DFT results

monoclinic ZrO₂ (P2₁/c), Zn_Zr defect, charge -1, spin 1/2, about C1 symmetry, nucleus: O with 3 Zr at 2.15 to 2.24 Å and 1 Zn at 2.34 Å, 2.61 Å from the atom with the most spin by r2SCAN on HSE06 geometries (remark: this charge is never the stable one; in a test radical the isotropic part was over 25% off the all-electron value) → ¹⁷O A_iso -9.13 MHz, anisotropic ¹⁷O hyperfine coupling constant b (A∥ = a + 2b) -7.98 MHz
ZnO, Pd_Zn defect, charge +2, spin 1, about C3v symmetry, nucleus: O with 4 Zn at 1.94 to 1.98 Å, 4.97 Å from the atom with the most spin, mean of 6 alike by PBEsol on HSE06 geometries → ¹⁷O A_iso -1.30 MHz, anisotropic ¹⁷O hyperfine coupling constant b (A∥ = a + 2b) -1.55 MHz, CQ(¹⁷O) -0.42 MHz, spin density integrated over the atom's Voronoi cell 0.018 electrons